Simulation summary

PtNb2Te6 [C2/m] | HSE06 hybrid DFT | average DOS within approximately ±0.4 eV of the Fermi level: 0.220 states/eV per atom
ZrNbCN [P4mm], Hf substituting for Nb (next to 1 C and 5 N), 25% Hf | DFT (PBEsol) | average DOS within approximately ±0.4 eV of the Fermi level: 0.327 states/eV per atom
intermetallic Sc3IrGa5 [P31m, trigonal], neutral iridium-on-scandium antisite defect (Ir_Sc), supercell of 27 atoms | r²SCAN+SOC | average DOS within approximately ±0.4 eV of the Fermi level: 0.343 states/eV per atom
Y8Si3Te3Se [R-3m, rhombohedral], neutral interstitial selenium (Se_i), supercell of 30 atoms | SG4 | average DOS within approximately ±0.4 eV of the Fermi level: 0.350 states/eV per atom
Cu6InO8Cl [Fm-3m, cubic], neutral oxygen vacancy (V_O), supercell of 32 atoms | LDA+U | average DOS within approximately ±0.4 eV of the Fermi level: 0.460 states/eV per atom
Hf2CN [Pmm2] | r2SCAN meta-GGA | average DOS within approximately ±0.4 eV of the Fermi level: 0.195 states/eV per atom
strontium rhodium copper antimonide Sr2Rh4CuSb3 [C222, orthorhombic] | HISS | average DOS within approximately ±0.4 eV of the Fermi level: 0.408 states/eV per atom
intermetallic Nb6WPt [I4/mmm, tetragonal], neutral niobium-on-platinum antisite defect (Nb_Pt), supercell of 32 atoms | r²SCAN+SOC | average DOS within approximately ±0.4 eV of the Fermi level: 0.788 states/eV per atom
SnGe [P63/mmc] | DFT-LDA | average DOS within approximately ±0.4 eV of the Fermi level: 0.089 states/eV per atom
gallium tin antimonide GaSn2Sb [I-42d, tetragonal] | HSE06 hybrid DFT | average DOS within approximately ±0.4 eV of the Fermi level: 0.043 states/eV per atom
intermetallic AgAl5 [P3m1, trigonal], indium replacing aluminum (In_Al) (site 6 of 10), 1 out of 40 | r2SCAN meta-GGA | average DOS within approximately ±0.4 eV of the Fermi level: 0.348 states/eV per atom
hafnium niobium carbide Hf4NbC5 [R-3m, rhombohedral] | mBEEF | average DOS within approximately ±0.4 eV of the Fermi level: 0.196 states/eV per atom
zirconium vanadium carbide ZrV3C4 [R-3m, rhombohedral], neutral carbon vacancy (Vac_C) (next to 3 V and 3 Zr), supercell of 32 atoms | HSE06 hybrid DFT | average DOS within approximately ±0.4 eV of the Fermi level: 0.372 states/eV per atom
vanadium telluride V3Te2 [I4/mmm, tetragonal], phosphorus replacing tellurium (P_Te), 1 out of 10 | r²SCAN+D3(BJ) | average DOS within approximately ±0.4 eV of the Fermi level: 0.710 states/eV per atom
Hf2ZrSeTe5 [P3m1, trigonal] | HSE06+D3(BJ) | average DOS within approximately ±0.4 eV of the Fermi level: 0.123 states/eV per atom
platinum boride Pt2B [P63/mmc, hexagonal] | r2SCAN meta-GGA | average DOS within approximately ±0.4 eV of the Fermi level: 0.469 states/eV per atom